formula & case & functional & outward normal displacement of N at t = 6.21 fs [Å] & outward normal displacement of N at t = 13.36 fs [Å] & outward normal displacement of N at t = 21 fs [Å] & outward normal displacement of N at t = 34.05 fs [Å] & outward normal displacement of N at t = 50.71 fs [Å] & outward normal displacement of N at t = 73.17 fs [Å] \\
\hline
initially bare Cu(110), then modified (added N: 5.6 per nm²) & recoil ejection of N from the surface, kick along the outward normal to the N atom, which has 4 N-Cu bonds to the surface and is outermost, 0.72 nm² cell at 0 K, one trajectory after a recoil of 5.747 eV & r2SCAN molecular dynamics & 0.54 & 1.07 & 1.50 & 2.03 & 2.51 & 3.00 \\